DFT results

When NpWO6 in P4 is calculated with derived from Berry phases for the Born charges (r2SCAN+U), the largest principal value of Z*(W) is 10.65 e.